First-principles data

## low-density a-InGaZnO4 (ρ = 5.53 g/cm³), Ga atom (neighbours O at 1.84, 1.89, 2.03 and 2.09 Å; H at 1.62 Å; nearest metal Zn at 2.80 Å; 1.62 Å from the defect) at interstitial H (charge -1; as H on metal; nearest metals Ga at 1.6 Å, Zn at 2.0 Å, Ga at 2.6 Å, Zn at 3.1 Å and In at 3.2 Å)
HSE06 ΔSCF on r²SCAN geometries results
remark: not checked against measurements; a learned potential made the glass; usually not the lowest form at this charge; without the cell's charged background, about 0.2 eV higher per unit of positive charge
Ga 2p core-level binding energy shift relative to the Ga average in the defect-free film: -0.33 eV